First-principles data

Co2FeSi (Fm-3m) by DFT (PBE) -> bulk modulus B 203 GPa
SrCaHfAlO6 (F-43m), -4.5% biaxial strain in the (001) plane by rVV10 -> volume 11.8 Å3/atom